Q: What does r²SCAN give for Zr3VBe3Si3 [Amm2] (remark: the magnetic order is undecided)?
A: The maximum local magnetic moment is 0.86 Bohr magnetons, the μ0M is 0.05 T, the magnitude of the spin polarization at the Fermi level is 26 % and the energy advantage of parallel spin alignment over the best alternative arrangement is -1.7 meV per magnetic atom.

Task: estimate the r²SCAN result for InTi4N3 [R-3m] (remark: the magnetic order is undecided).
Answer: maximum local magnetic moment 0.17 Bohr magnetons, μ0M 0.03 T, magnitude of the spin polarization at the Fermi level 14 % and energy advantage of parallel spin alignment over the best alternative arrangement 0.0 meV per magnetic atom

Task: estimate the r²SCAN result for Ba3Rh4 [Immm].
Answer: maximum local magnetic moment 0.48 Bohr magnetons, μ0M 0.00 T, magnitude of the spin polarization at the Fermi level 0.0 % and energy advantage of parallel spin alignment over the best alternative arrangement -1.4 meV per magnetic atom

Q: What does r²SCAN give for VBe4C3 [R-3m] (remark: the magnetic order is undecided)?
A: The maximum local magnetic moment is 0.63 Bohr magnetons, the μ0M is 0.14 T, the magnitude of the spin polarization at the Fermi level is 11 % and the energy advantage of parallel spin alignment over the best alternative arrangement is 1 meV per magnetic atom.

Task: estimate the r2SCAN+D4 result for Ti3Ta2S7 [P3m1] (remark: the magnetic order is undecided).
Answer: maximum local magnetic moment 0.51 Bohr magnetons, μ0M 0.11 T, magnitude of the spin polarization at the Fermi level 1 % and energy advantage of parallel spin alignment over the best alternative arrangement 0.0 meV per magnetic atom

Q: What does r²SCAN give for Y2N [R-3m]?
A: The maximum local magnetic moment is 0.13 Bohr magnetons, the μ0M is 0.00 T, the magnitude of the spin polarization at the Fermi level is 0.0 % and the energy advantage of parallel spin alignment over the best alternative arrangement is -15 meV per magnetic atom.

Q: What does r²SCAN give for scandium monoxide [Pm-3m]?
A: The maximum local magnetic moment is 0.16 Bohr magnetons, the μ0M is 0.14 T, the magnitude of the spin polarization at the Fermi level is 73 % and the energy advantage of parallel spin alignment over the best alternative arrangement is 10.6 meV per magnetic atom.

Task: estimate the r²SCAN result for Nb2FeC [P6_3/mmc].
Answer: maximum local magnetic moment 2.73 Bohr magnetons, μ0M 0.44 T, magnitude of the spin polarization at the Fermi level 10 % and energy advantage of parallel spin alignment over the best alternative arrangement 12 meV per magnetic atom

Q: What does r²SCAN give for Y2RuGe2 [C2/m] (remark: the magnetic order is undecided)?
A: The maximum local magnetic moment is 0.06 Bohr magnetons, the μ0M is 0.02 T, the magnitude of the spin polarization at the Fermi level is 26 % and the energy advantage of parallel spin alignment over the best alternative arrangement is 2 meV per magnetic atom.

Q: What does r2SCAN+rVV10 give for LaTcN2 [P4/mmm] (remark: the magnetic order is undecided)?
A: The maximum local magnetic moment is 0.28 Bohr magnetons, the μ0M is 0.00 T, the magnitude of the spin polarization at the Fermi level is 0.0 % and the energy advantage of parallel spin alignment over the best alternative arrangement is -2 meV per magnetic atom.

Q: What does GGA-PBEsol give for UFe2SiC [Cmcm]?
A: The maximum local magnetic moment is 0.66 Bohr magnetons, the μ0M is 0.14 T, the magnitude of the spin polarization at the Fermi level is 23 % and the energy advantage of parallel spin alignment over the best alternative arrangement is 7 meV per magnetic atom.

Q: What does BEEF-vdW give for CsLa2Te3 [P-6m2]?
A: The maximum local magnetic moment is 0.20 Bohr magnetons, the μ0M is 0.04 T, the magnitude of the spin polarization at the Fermi level is 17 % and the energy advantage of parallel spin alignment over the best alternative arrangement is 0.0 meV per magnetic atom.